First-principles data

formula; space group; case; functional; remark; ionization energy [eV]
RbMgAgTe2; -; (100)-cut slab, about 9 Å thick, with Se for the outermost Te; GAM; -; 3.9
(010) Ag2HgGeSeTe3 surface; Cm, monoclinic; 4.4 Å film; PBEsol; -; 5.5
(11-20) In2GeSTe2 surface; P3m1, trigonal; 4.1 Å film; PBEsol; -; 5.0
(010) Ga3Al2N2P3 surface; Cm, monoclinic; 7.1 Å film; r2SCAN; -; 5.7
(010) Zn2HfO4 surface; Pbam, orthorhombic; 14.4 Å film; r2SCAN+rVV10; -; 6.2
CaY2As2; P4/mbm; (101) surface, 10.5 Å film; HISS; -; 3.2
Hf3TiS4Se4; Cm, monoclinic; 2D slab, 2 layers; MVS; doubtful; 6.3
(001) silver sulphite surface; P2_1/c, monoclinic; 14.1 Å film; mTASK; -; 5.6
Al2PAs; P-6m2; (11-20) surface, 9.1 Å film; PBEsol+D3(BJ); -; 5.2
(010) InAl3P3As surface; Cm, monoclinic; 4.0 Å film; LDA; -; 6.0
(100) Cs2GeI4 surface; I4/mmm, tetragonal; 11.6 Å film; LDA; -; 4.8
(010) RbCl2F surface; Cm, monoclinic; 6.9 Å film; r2SCAN; -; 6.4
(100) AgAs2 surface; P2_1/c, monoclinic; 11.7 Å film; PBEsol; -; 4.4
AlAsSiS; P3m1; sheet, 1 layer; r2SCAN+D3(BJ); doubtful; 6.0
ScTeI; -; S substituting for Te in a sheet, 1 in 12; HISS; doubtful; 6.0
(010) SnGeBi2Se5 surface; Cm, monoclinic; 8.7 Å film; optB86b-vdW; -; 4.9
(100) YFeF6 surface; C2/m, monoclinic; 5.2 Å film; HISS; -; 11.4
(100) Cu2InAlTe4 surface; I-4, tetragonal; 12.2 Å film; PBEsol; -; 4.7
In2TeSe; -; neutral antisite Te on the Se sublattice in a sheet, 36-atom cell; PBEsol; doubtful; 5.6
In2Ga2Se3Te; -; 2D slab; HISS+SOC; doubtful; 6.5
GaSe2; -; S on the Se site (2-fold site) in a sheet, 1 in 48; vdW-DF2; -; 5.1
(100) KAgSe surface; P4/nmm, tetragonal; 4.4 Å film; r2SCAN; -; 2.6
LiC2HO2; P-1; (010) surface, 14.1 Å film; HSE06; -; 7.4
ScSe2; C2/m; (001) surface, 20.9 Å film; TASK; -; 5.2
(010) PbSnSSe surface; Cm, monoclinic; 6.3 Å film; HISS; -; 5.2
(001) Ra2GeO4 surface; I4/mmm, tetragonal; 13.3 Å film; r2SCAN; -; 2.8
(001) BiF2Cl surface; Cmcm, orthorhombic; 14.3 Å film; HSE06; -; 8.9
SrTiN2; -; (100)-cut slab, about 10 Å thick, with Hf for the outermost Ti; PBEsol; -; 3.0
(100) magnesium sesquicarbide surface; C2/m, monoclinic; 9.3 Å film; r2SCAN+D3(BJ); -; 4.2
(11-20) lanthanum fluoride selenide surface; P6_3/mmc, hexagonal; 6.3 Å film; r2SCAN; -; 4.8
Bi2Sb2S3Te3; Pm; sheet, 2 layers; r2SCAN+D3(BJ); -; 5.3
(010) InBiS2 surface; P2_1/m, monoclinic; 11.1 Å film; SG4; -; 5.0